r²SCAN run on CuPt₂Ti (space group P4/mmm) finished: bulk elastic modulus = 217 GPa